Simulation summary

- unsupported (100) nanosheet comprising 4 cationic layers of t-ZrO$_2$ (P42/nmc), clean slab, indexed to a 3.6 × 3.6 × 5.2 Å bulk cell: LDA on r2SCAN+rVV10 geometries (remark: not checked against measurements) energy of the crystal that it was cut from relative to the bulk monoclinic (P21/c) phase 54.7 meV per cation
- a free-standing (001) film of 5 cation layers cut from polar orthorhombic (Pca21) HfO2, polar axis c, bare, faces named by its polarization as cut: r2SCAN+rVV10 (remark: not checked against measurements) energy of the crystal that it was cut from relative to the bulk monoclinic (P21/c) phase 44.8 meV per cation